DFT results

According to rVV10, MoNbS$_4$ (Cm, monoclinic) (in the NbMoSe$_4$ lattice) has a density of states within about 0.2 eV of the Fermi level of 0.465 states/eV per atom.
At the DFT (PBE) level, VFeBa$_2$O$_6$ (Pmm2, orthorhombic) shows a density of states within about 0.2 eV of the Fermi level of 0.270 states/eV per atom, a spin polarisation near the Fermi level of -37.08 % and a largest spin moment on one atom of 3.300 μB.